Computed values

compound  space group  system  theory  calculated energy gap [eV]  measured
InAlGa2P4  Amm2  -  DD-r2SCANH  2.1  -
KNaIn2I4  P2/m  -  DD-r2SCANH  3.8  -
NiSi₄Ti  R-3m, #166  +0.75% uniaxial strain along [11-20]  DFT-r2SCAN  0.0  -
ringwoodite (magnesium orthosilicate)  -  -  RS-DDH  8.6  Mg2SiO4 (forsterite, Pnma): band gap = 7.8 eV
La₂Se₄Sn  C2/m, #12  -  r2SCAN+D3(BJ)-ATM  1.4  -
ordered MgS₀.₅Se₀.₅  R-3m, #166  -  DD-RSH-CAM  3.2  -
AlAs₂Ga₃Sb₂  R3m, #160  -  Hartree-Fock  5.6  -
Al₆BaCu  P4/mmm, #123  -  DFT-r2SCAN  0.0  -
Ti2TaSn  Cmcm  -  PBEsol+DMFT  0.0  -
FrNbS₄Tl₂  I-42m, #121  +0.8% uniaxial strain along [110]  DFT-HSE06  3.3  -
K2LiAlH6  Fm-3m  at 3 GPa  QSGW  5.9  -
ordered Si₀.₅Sn₀.₅  R-3m, #166  +0.5% uniaxial strain along [0001]  DFT-HSE06  0.0  -